First-principles data

We ran PBEsol+DMFT on the (0001) surface of Y3Co2 (P-3m1) (11.6 Å film) and found that its largest screened d-shell local moment in the paramagnetic phase is 0.114 μ_B, its largest instantaneous d-shell moment m_inst is 1.416 μ_B and its QP mass enhancement is 1.124.

We ran PBEsol+DMFT on neutral Se(V) (site 2 of 3) in V5Se8 (C2/m) (supercell size: 26 atoms) and found that its largest screened d-shell local moment in the paramagnetic phase is 1.855 μ_B and its largest instantaneous d-shell moment m_inst is 2.385 μ_B.

We ran PBEsol+DMFT on Ir(Mn) (next to 8 Mn) in Mn3Si (Fm-3m) (with 16.7% iridium) and found that its largest screened d-shell local moment in the paramagnetic phase is 1.403 μ_B and its largest instantaneous d-shell moment m_inst is 2.351 μ_B.

We ran PBEsol+DMFT on neutral V(C) (site 2 of 5) in Nb2Si3C5 (P3m1) (supercell size: 40 atoms) and found that its largest screened d-shell local moment in the paramagnetic phase is 0.143 μ_B and its largest instantaneous d-shell moment m_inst is 1.663 μ_B.

We ran PBEsol+DMFT on the (001) surface plane of HfCrP (Pnma) (thickness t = 7.5 Å) and found that its largest screened d-shell local moment in the paramagnetic phase is 0.450 μ_B, its largest instantaneous d-shell moment m_inst is 2.067 μ_B and its QP mass enhancement is 1.299.

We ran PBEsol+DMFT on an isolated sheet of NbCr2Se6 (C2/m) (1 layer thick) and found that its largest screened d-shell local moment in the paramagnetic phase is 2.895 μ_B and its largest instantaneous d-shell moment m_inst is 3.194 μ_B.

We ran PBEsol+DMFT on P(As) in VMn2As (Fm-3m) (1 in every 8 substituted) and found that its largest screened d-shell local moment in the paramagnetic phase is 0.101 μ_B and its largest instantaneous d-shell moment m_inst is 1.843 μ_B.

When MnAgIn2Se3S (Cm) is calculated with PBEsol+DMFT, the largest screened d-shell local moment in the paramagnetic phase is 4.160 μ_B and the largest instantaneous d-shell moment m_inst is 4.225 μ_B.